formula & symmetry & system & functional & remark & result \\
\hline
rhombohedral Ru-Ir compound Ru4Ir(10-11) slab & No. 166 & 6.9 Å film & DFT (PBEsol) & - & density of states within about 0.2 eV of the Fermi level 1.325 states/eV per atom \\
rhombohedral Pd-Ni-Cu compound PdNiCu2(11-20) slab & No. 166 & 3.9 Å film & DFT (r2SCAN) & - & density of states within about 0.2 eV of the Fermi level 0.734 states/eV per atom; spin polarisation near the Fermi level -37.14 %; largest spin moment on one atom 0.748 μB \\
tantalum nickel phosphide (TaNi2P2) & - & (11-20) thin film, about 15 Å thick (on the ordered crystal's own axes), with Co for the outermost Ni & DFT (PBEsol) & - & density of states within about 0.2 eV of the Fermi level 0.728 states/eV per atom; spin polarisation near the Fermi level -10.83 %; largest spin moment on one atom 0.338 μB \\
InBiO2 & P63/mmc & (10-10) surface, 8.7 Å film & DFT (PBEsol) & doubtful & density of states within about 0.2 eV of the Fermi level 0.194 states/eV per atom \\